Computed values

## trigonal Sc$_{2}$In$_{4}$O$_{9}$ (P$\bar{3}$c1, No. 165)
the Bethe-Salpeter equation (on r²SCAN's bands) results
lowest singlet exciton binding energy from the Bethe–Salpeter equation: 0.238 eV
energy of the first non-dark singlet exciton relative to the lowest singlet: 0.000 meV
splitting between the lowest singlet and the lowest bright exciton: 126 meV

## tetragonal ordered Ge$_{0.5}$Si$_{0.5}$S$_{2}$ (I$\bar{4}$, No. 82), gap: HSE06
the Bethe-Salpeter equation (on r²SCAN's bands) results
lowest singlet exciton binding energy from the Bethe–Salpeter equation: 0.487 eV
splitting between the lowest singlet and the lowest bright exciton: 0.000 meV
energy of the first non-dark singlet exciton relative to the lowest singlet: 0.000 meV
total oscillator strength density of the lowest-lying bright exciton: 0.39 per nm³
first bright exciton's oscillator strength in its most strongly absorbed polarisation: 0.6 per nm³
ΔE$_{ST}$: 224.1 meV

## Ruddlesden–Popper Sr$_{4}$Ti$_{3}$O$_{10}$
the Bethe-Salpeter equation (on r²SCAN's bands) results
lowest singlet exciton binding energy from the Bethe–Salpeter equation: 0.306 eV
ΔE$_{ST}$: 12.6 meV
first bright exciton's oscillator strength in its most strongly absorbed polarisation: 0.4 per nm³
total oscillator strength density of the lowest-lying bright exciton: 0.30 per nm³
energy of the first non-dark singlet exciton relative to the lowest singlet: 0.000 meV
splitting between the lowest singlet and the lowest bright exciton: 0.000 meV

## Y2Hf2O5Se2 (I4/mmm)
the Bethe-Salpeter equation (on r²SCAN's bands) results
lowest singlet exciton binding energy from the Bethe–Salpeter equation: 0.213 eV